Calculated properties

Compound  Method  Minimum adsorbate–surface Al–Ru distance [Å]  Shortest bond between an Al atom of the adsorbate and an Al atom of the surface [Å]  Minimum adsorbate–surface C–Ru distance [Å]  Minimum adsorbate–surface H–Ru distance [Å]  Minimum adsorbate–surface F–Al distance [Å]  Longest Al–C bond in the adsorbed species [Å]
Al(C2H5)2F adsorbed on Al/Ru-terminated RuAl(110)  rev-vdW-DF2  2.51  2.74  2.28  1.99  2.01  2.36